Calculated properties

1. LiPtPd₂ (space group #65): PET-OMAD-S (machine-learned potential) Voigt–Reuss–Hill shear modulus 68.49 GPa, VRH Young's modulus 180.5 GPa, C11 212.5 GPa, C12 127.8 GPa, C13 144.3 GPa, C33 236.3 GPa
2. LuTi₁₅Co₁₆ (space group #225): PBEsol+DMFT largest long-lived d-shell local moment in the paramagnetic state 0.507 Bohr magnetons, largest unscreened (instantaneous) d-shell local moment 1.623 Bohr magnetons
3. Ru₃Pt₄NiAl₄ (space group #8), Pb substitutional on Pt (Pb_Pt) (next to 3 Al and 5 Ru), 1 in 12: DFT (LDA) (remark: doubtful: it includes the strain energy of another functional's geometry) energy of substitution 1.9 eV
4. Hf₅ZrIr₄Cu₂ (space group #12): SevenNet-0 (machine-learned potential) (remark: doubtful: it relaxed to a cell whose proportions differ from the given one's by over 8%) enthalpy of formation -0.7 eV atom⁻¹
5. Sr₆SeTe₅ (space group #12): DFT-HSE06 volume 36 A^3/atom
6. NiAl₅(101̄0) slab (space group #164), 4.9 Å film: DFT-PBEsol specific surface energy 1.1 J m-2
7. SrTi₂O₅ (space group #5), neutral Ti-site vacancy (V_Ti) (site 3 of 3), 48-atom cell: DFT-HSE06 calculated widest DOS gap near the Fermi level E_F 2.240 eV, calculated energy gap between occupied and unoccupied states 2.240 eV, largest atomic spin magnetic moment 0.894 Bohr magnetons
8. CaAs₂(010) slab (space group #11), 9.4 Å film: DFT-HSE06 work function φ 4.2 eV